Simulation summary

an O vacancy near the interface of amorphous Al2O3 on amorphous SiO2, 2.6 Å into the amorphous Al2O3 from interface 1 by TASK (remark: one site in one model; includes a wider rearrangement of the stack; the same calculation in HSE06 missed its lab check) -> 0/-2 CTL referenced to the VBM of amorphous Al2O3 4.84 eV